Computed values

InSb2Se [Pm] / r²SCAN+rVV10 / volume per atom 28.5 Å^3/atom
TiMo3 [P21/m] / r2SCAN / volume per atom 15.6 Å^3/atom
Co3Rh2Se8 [C2/m] / r2SCAN / volume per atom 18.3 Å^3/atom
FrUSe2 [P63/mmc] / r²SCAN+rVV10 / volume per atom 34.5 Å^3/atom